DFT results

We ran PBE on Cu1 Sb1 Sc1 [P63mc] and found that its volume is 19.2 Å³/atom.
When Cr5 Eu2 O10 [P-1] is calculated with r2SCAN+U, the volume is 12.4 Å³/atom.